rVV10 run on C5H3BrN2O2 (P1, #1), under 4 GPa finished: calculated smallest direct gap = 1.809 eV
SG4 run on CaMgSb2 (I4/mmm, #139) (remark: without LO-TO splitting) finished: highest-frequency Γ mode without LO–TO splitting = 281 cm^-1